Simulation summary

trigonal CsSbP₂O₈ [P-3] was studied in DFT (PBEsol) (remark: without LO-TO splitting), where its highest-frequency Γ mode without LO–TO splitting equals 1222 cm-1.
monoclinic B₃PAsSb [Cm] was studied in DFT (PBEsol), where its directionally averaged hole effective mass (harmonic mean) equals 0.252 mₑ, its modulus of rigidity (Hill average) equals 119.8 GPa, its E_Hill equals 277.4 GPa, its Voigt-Reuss-Hill Poisson ratio ν_VRH equals 0.158 and its Vickers hardness predicted by an empirical model equals 18.09 GPa.
trigonal GeBiSb₃Te₇ [P3m1] was studied in HSE06@PBE (remark: doubtful: the step to a band edge, which was taken from another method's bands, may not hold here), where its calculated direct band gap equals 0.352 eV.
Within PET-OMat-S (machine-learned potential), rhombohedral Zr₃CN [R3c] ((0001)-plane biaxial strain: +2.4%) is found to have a cell volume per atom of 15.5 Å^3/atom.